DFT results

Electrons in LaO(NO3) in Pcca was studied in HSE06 + SOC (remark: The electrons are so heavy that they may hop rather than move in bands, which the calculation assumes), where its maximum S²σ/τ at room temperature equals 8.4 ×10¹⁰ W/(m K² s), its maximum S²σ/τ at 600 K equals 11 ×10¹⁰ W/(m K² s) and its maximum S²σ/τ at 900 K equals 12 ×10¹⁰ W/(m K² s). Hole carriers in O3-NaScO2 in R-3m was studied in r²SCAN + SOC, where its maximum S²σ/τ at room temperature equals 30 ×10¹⁰ W/(m K² s), its maximum S²σ/τ at 600 K equals 57 ×10¹⁰ W/(m K² s) and its maximum S²σ/τ at 900 K equals 72 ×10¹⁰ W/(m K² s). Hole carriers in Ag2SO3 in P2_1/c was studied in r²SCAN + SOC, where its maximum S²σ/τ at room temperature equals 10 ×10¹⁰ W/(m K² s), its maximum S²σ/τ at 600 K equals 21 ×10¹⁰ W/(m K² s) and its maximum S²σ/τ at 900 K equals 28 ×10¹⁰ W/(m K² s). Holes in In5GaF8 in I-4 was studied in r²SCAN + SOC, where its maximum S²σ/τ at room temperature equals 16 ×10¹⁰ W/(m K² s), its maximum S²σ/τ at 600 K equals 17 ×10¹⁰ W/(m K² s) and its maximum S²σ/τ at 900 K equals 18 ×10¹⁰ W/(m K² s). N-type carriers in Zn2SnF6 in P-31m was studied in r²SCAN + SOC, where its maximum S²σ/τ at room temperature equals 3.1 ×10¹⁰ W/(m K² s), its maximum S²σ/τ at 600 K equals 12 ×10¹⁰ W/(m K² s) and its maximum S²σ/τ at 900 K equals 24 ×10¹⁰ W/(m K² s). Within HSE06 + SOC, hole carriers in CsGaS2-mC16 is found to have a maximum S²σ/τ at room temperature of 13 ×10¹⁰ W/(m K² s), a maximum S²σ/τ at 600 K of 27 ×10¹⁰ W/(m K² s) and a maximum S²σ/τ at 900 K of 32 ×10¹⁰ W/(m K² s). Hole carriers in Tl2Au2P2Se6 in C2/m was studied in r²SCAN + SOC (remark: The undoped crystal's own electrons and holes change the coefficient by 10 μV/K or more up to 10¹⁸ per cm³ at 900 K, and the second set's often at heavier doping and lower temperature too. Those values hang on the gap, and on giving electrons and holes the same relaxation time. r2SCAN usually makes a gap too narrow. HSE06 gives these bands a gap of 1.55 eV), where its maximum S²σ/τ at room temperature equals 11 ×10¹⁰ W/(m K² s), its maximum S²σ/τ at 600 K equals 22 ×10¹⁰ W/(m K² s) and its maximum S²σ/τ at 900 K equals 27 ×10¹⁰ W/(m K² s). Hole carriers in Mg2SiO4 in Cmc2_1 was studied in HSE06 + SOC, where its maximum S²σ/τ at room temperature equals 26 ×10¹⁰ W/(m K² s), its maximum S²σ/τ at 600 K equals 39 ×10¹⁰ W/(m K² s) and its maximum S²σ/τ at 900 K equals 45 ×10¹⁰ W/(m K² s). Within r²SCAN + SOC, n-type carriers in antifluorite Mg2Si (remark: The undoped crystal's own electrons and holes change the coefficient by 10 μV/K or more up to 10¹⁹ per cm³ at 600 K and up to 10¹⁹ at 900 K, and the second set's often at heavier doping and lower temperature too. Those values hang on the gap, and on giving electrons and holes the same relaxation time. r2SCAN usually makes a gap too narrow. HSE06 gives these bands a gap of 0.55 eV) is found to have a maximum S²σ/τ at room temperature for abs(S) ≥ 100 μV/K of 7.7 ×10¹⁰ W/(m K² s) and a maximum S²σ/τ at 600 K for abs(S) ≥ 100 μV/K of 41 ×10¹⁰ W/(m K² s). Within r²SCAN + SOC, hole carriers in SrCd2Sb2 in P-3m1 (remark: The undoped crystal's own electrons and holes change the coefficient by 10 μV/K or more up to 10¹⁸ per cm³ at 300 K, up to 10¹⁹ at 600 K and up to 10¹⁹ at 900 K, and the second set's often at heavier doping and lower temperature too. Those values, of which some even have their sign reversed, hang on the gap, and on giving electrons and holes the same relaxation time. r2SCAN usually makes a gap too narrow. HSE06 gives these bands a gap of 0.40 eV) is found to have a maximum S²σ/τ at room temperature for abs(S) ≥ 100 μV/K of 4.5 ×10¹⁰ W/(m K² s). N-type carriers in CdIn2SnAs4 in I-42m was studied in HSE06 + SOC, where its maximum S²σ/τ at room temperature equals 0.58 ×10¹⁰ W/(m K² s), its maximum S²σ/τ at 600 K equals 1.7 ×10¹⁰ W/(m K² s) and its maximum S²σ/τ at 900 K equals 3.3 ×10¹⁰ W/(m K² s). Hole carriers in KYO2 in R-3m was studied in HSE06 + SOC, where its maximum S²σ/τ at room temperature equals 33 ×10¹⁰ W/(m K² s), its maximum S²σ/τ at 600 K equals 50 ×10¹⁰ W/(m K² s) and its maximum S²σ/τ at 900 K equals 57 ×10¹⁰ W/(m K² s). Electrons in Zn3O(SO4)2 in Cmcm was studied in r²SCAN + SOC, where its maximum S²σ/τ at room temperature equals 2.8 ×10¹⁰ W/(m K² s), its maximum S²σ/τ at 600 K equals 7.8 ×10¹⁰ W/(m K² s) and its maximum S²σ/τ at 900 K equals 14 ×10¹⁰ W/(m K² s). N-type carriers in CuAsO3 in R-3 was studied in HSE06 + SOC, where its maximum S²σ/τ at room temperature equals 2.1 ×10¹⁰ W/(m K² s), its maximum S²σ/τ at 600 K equals 5.6 ×10¹⁰ W/(m K² s) and its maximum S²σ/τ at 900 K equals 10 ×10¹⁰ W/(m K² s). Hole carriers in SrZn2P2 in P-3m1 was studied in r²SCAN + SOC (remark: The undoped crystal's own electrons and holes change the coefficient by 10 μV/K or more up to 10¹⁸ per cm³ at 900 K, and the second set's often at heavier doping and lower temperature too. Those values hang on the gap, and on giving electrons and holes the same relaxation time. r2SCAN usually makes a gap too narrow. HSE06 gives these bands a gap of 1.45 eV), where its maximum S²σ/τ at room temperature for abs(S) ≥ 100 μV/K equals 6.7 ×10¹⁰ W/(m K² s) and its maximum S²σ/τ at 600 K for abs(S) ≥ 100 μV/K equals 24 ×10¹⁰ W/(m K² s). Within HSE06 + SOC, hole carriers in HfS3 in P2_1/m is found to have a maximum S²σ/τ at room temperature of 16 ×10¹⁰ W/(m K² s), a maximum S²σ/τ at 600 K of 34 ×10¹⁰ W/(m K² s) and a maximum S²σ/τ at 900 K of 53 ×10¹⁰ W/(m K² s).